Calculated properties

When AgHg2InSe4 [I-42m] is calculated with DFT-HSE06, the calculated band gap is 0.36 eV.
When MnCoGa$_2$ [P4/mmm] is calculated with DFT-r2SCAN, the calculated band gap is 0.00 eV.